Simulation summary

DFT-PBEsol predicts that Ta2Nb4C3N3 (P3m1) has a bulk elastic modulus of 331 GPa.